## yttrium oxysulphate (I-42m)
HSE06 hybrid DFT results
calculated VBM–CBM gap: 7.0 eV

## ScPd2Zn2 (R-3m)
r2SCAN meta-GGA results
calculated VBM–CBM gap: 0.0 eV

## KSb2(PO4)(SO4)2 (P-1)
HSE06 hybrid DFT results
calculated VBM–CBM gap: 5.6 eV

## C6H10Cl2Cu2N2O2 (C2/c)
HSE06 hybrid DFT results
calculated VBM–CBM gap: 4.2 eV

## MgMn2(PO4)2 (P1)
HSE06 hybrid DFT results
calculated VBM–CBM gap: 4.9 eV

## KNdSiSe4 (P2_1)
r2SCAN+rVV10 results
remark: 4f levels left out
calculated VBM–CBM gap: 2.5 eV

## Ba2AuHfSe5 (Cmc2_1)
HSE06 hybrid DFT results
calculated VBM–CBM gap: 0.0 eV

## Ti6CCl12 (P1)
HSE06 hybrid DFT results
calculated VBM–CBM gap: 2.0 eV

## Na2ZnSi2O6 (Fdd2)
GW (G₀W₀@r2SCAN) results
calculated VBM–CBM gap: 7.5 eV

## Na4OsN3 (Cc)
HSE06 hybrid DFT results
calculated VBM–CBM gap: 1.8 eV

## Fr3Cl2F (P-3m1)
HSE06 hybrid DFT results
calculated VBM–CBM gap: 5.7 eV

## Sr8Fe3N8 (C2/m)
r2SCAN meta-GGA results
calculated VBM–CBM gap: 0.0 eV

## TlCuZrTe2Se (Cmcm)
HSE06 hybrid DFT results
calculated VBM–CBM gap: 0.4 eV

## Y6CuSe3S2 (C2/m)
r2SCAN meta-GGA results
calculated VBM–CBM gap: 0.0 eV

## CsCd(SCN)3 (P21/c)
HSE06 hybrid DFT results
calculated VBM–CBM gap: 4.2 eV

## Cd2CoF6 (P42/mnm)
HSE06 hybrid DFT results
calculated VBM–CBM gap: 3.4 eV

## AlCl4 (P-1)
HSE06 hybrid DFT results
calculated VBM–CBM gap: 4.5 eV

## CaSb3O(PO4)3 (P2_1/m)
HSE06 hybrid DFT results
calculated VBM–CBM gap: 3.2 eV

## Rb2Er2ZrS6 (C2/m)
HSE06 hybrid DFT results
remark: 4f levels left out
calculated VBM–CBM gap: 2.8 eV

## ZrCrAl6 (P4/mmm)
r2SCAN meta-GGA results
calculated VBM–CBM gap: 0.0 eV

## Cu3BS4 (I-42m)
HSE06 hybrid DFT results
calculated VBM–CBM gap: 0.0 eV

## NaCuAs2Se4 (Fmm2)
HSE06 hybrid DFT results
calculated VBM–CBM gap: 0.0 eV

## Cr2Ti3Sb(PO4)6 (P1)
HSE06 hybrid DFT results
calculated VBM–CBM gap: 1.8 eV

## Li7PuO6 (R3)
HSE06 hybrid DFT results
calculated VBM–CBM gap: 3.1 eV